RPBE gives Mg_Ru at the Σ3 (111)[1-10] STGB in CsCl-type RuAl (1 solute atom per 0.62 nm²) (remark: not checked against measurements; the fracture surfaces are metastable) a change in ideal work of separation per segregant atom, Rice-Wang thermodynamic model, segregant at its most favourable site on either fracture surface (negative if embrittling) of -2.35 eV.
r²SCAN ΔSCF on r²SCAN+rVV10 geometries gives a surface Al atom (bonded to 6 Al, and to C and Co of the adsorbate; 0.3 Å above the adsorbate-free surface's top heavy atom) beside the adsorbed product of the step Co(C5H5)(CO)* → Co(C5H5)* + CO* (earlier: CoCp(CO)2 dissociates at its bond to CO) on pristine Al(111) (adsorbate coverage of 0.91 per nm²) (remark: its lab check passed, but had no case like this; the product may have lower forms) an Al 2p3/2 BE (vs. EF, one-point calibration to experiment) of 72.75 eV, an Al 2p3/2 relative binding energy (substrate line set to zero) of 0.10 eV, a ΔBE_initial(Al 2p3/2) vs. substrate peak of 0.12 eV and an Al 2p3/2 core-level shift from the substrate line (final-state part only) of -0.02 eV.